First-principles data

## Co2MoPt (space group No. 139), at 10 GPa
DFT-PBEsol results
lattice parameter a: 4.188 angstrom
unit cell dimension c: 5.546 angstrom
density ρ: 13.96 g/cc
nearest-neighbor distance averaged over all atoms: 2.512 angstrom
minimum first-shell distance around Mo: 2.512 angstrom
distance from molybdenum to the furthest atom in its first coordination sphere: 2.961 angstrom

## LaSi2Zn (space group No. 11), +0.75% uniaxial strain along [100]
DFT-r2SCAN results
lattice parameter a: 4.476 angstrom
length of lattice vector b: 4.273 angstrom
unit cell dimension c: 8.685 angstrom
density ρ: 5.389 g/cc
nearest-neighbor distance averaged over all atoms: 2.620 angstrom
minimum first-shell distance around Zn: 2.417 angstrom